Calculated properties

Calculations on Ti3Si5C8 (R3m) with DFT (r2SCAN) (remark: doubtful: the cell is unstable against strain in DFT) yield a shear modulus (Hill average) of 76.24 GPa, a Young's modulus (Hill average) of 203.0 GPa, an elastic constant C11 of 394.7 GPa, an elastic constant C12 of 108.2 GPa, an elastic constant C13 of 89.21 GPa and an elastic constant C33 of 441.2 GPa.

With DFT-PBEsol, we obtain for ordered Mg0.4Cd0.6S0.6Te0.4 (R3m) a shear modulus (Hill average) of 15.20 GPa, a Young's modulus (Hill average) of 41.30 GPa, an elastic constant C11 of 74.17 GPa, an elastic constant C12 of 37.05 GPa and an elastic constant C13 of 33.39 GPa.

With SevenNet-l3i5 (machine-learned potential), we obtain for Ni4Co4Ti3Sc (Cm) a shear modulus (Hill average) of 60.47 GPa, a Young's modulus (Hill average) of 160.9 GPa, a highest zone-centre vibration of the computed cell of 372.6 cm⁻¹, an energy of mixing from ScTi3Co8 and ScTi3Ni8 in the R3m structure of 4.424 meV/atom, a Poisson's ratio (Hill average) of 0.330 and a longitudinal speed of sound in a polycrystal of 5.733 km/s.

Calculations on Bi3YC6N12 (R3) with MACE-MPA-0 (machine-learned potential) yield a shear modulus (Hill average) of 17.35 GPa, a Young's modulus (Hill average) of 48.57 GPa, a highest zone-centre vibration of the computed cell of 2244 cm⁻¹, an energy of mixing from Y2C3N6 and Bi2C3N6 in the R-3c structure of -1.089 meV/atom, a Poisson's ratio (Hill average) of 0.400 and a longitudinal speed of sound in a polycrystal of 4.991 km/s.

With rigid-ion Morse (force field), we obtain for ZrCaO3 (R-3) a shear modulus (Hill average) of 60.95 GPa, a Young's modulus (Hill average) of 160.0 GPa, an elastic constant C11 of 252.3 GPa, an elastic constant C12 of 126.2 GPa, an elastic constant C13 of 96.37 GPa and an elastic constant C33 of 172.7 GPa. Measurements on ZrCaO3 (Pnma) find a Young's modulus of 180 GPa (ceramic).

Calculations on RhPt2Cu4Ni (I4/mmm) with MACE-MPA-0 (machine-learned potential) yield a shear modulus (Hill average) of 63.14 GPa, a Young's modulus (Hill average) of 168.3 GPa, an elastic constant C11 of 272.6 GPa, an elastic constant C12 of 87.30 GPa, an elastic constant C13 of 148.3 GPa and an elastic constant C33 of 198.8 GPa.

With MACE-MPA-0 (machine-learned potential), we obtain for ordered Sc2Si0.5Ge0.5O5 (I-4m2) a shear modulus (Hill average) of 78.35 GPa, a Young's modulus (Hill average) of 200.8 GPa, a highest zone-centre vibration of the computed cell of 849.8 cm⁻¹, an energy of mixing from Sc2SiO5 and Sc2GeO5 in the I41/amd structure of 0.049 meV/atom, a Poisson's ratio (Hill average) of 0.281 and a longitudinal speed of sound in a polycrystal of 8.597 km/s.

Calculations on Co2NiCu (I-4m2) with EAM (force field) yield a shear modulus (Hill average) of 68.63 GPa, a Young's modulus (Hill average) of 181.0 GPa, an elastic constant C11 of 214.8 GPa, an elastic constant C12 of 142.3 GPa, an elastic constant C13 of 142.6 GPa and an elastic constant C33 of 214.1 GPa.